Computed values

gaseous Co(CO)(NO)(OH2), name: aqua(carbonyl)(nitrosyl)cobalt by ωB97M-V//ωB97X-D3(BJ) (remark: spin-contaminated) -> contribution of cobalt 3d atomic orbitals to the molecular orbital holding the excess electron in the dissociated anion 39 %, contribution of carbon 2p atomic orbitals to the molecular orbital holding the excess electron in the dissociated anion 22 %, contribution of oxygen 2p atomic orbitals to the molecular orbital holding the excess electron in the dissociated anion 18 %, contribution of nitrogen 2p atomic orbitals to the molecular orbital holding the excess electron in the dissociated anion 15 %, contribution from outside the free atoms' occupied shells to the added electron's orbital in the fragmented anion 5 %, RMS radius of the excess-electron orbital in the fragmented anion 1.8 Å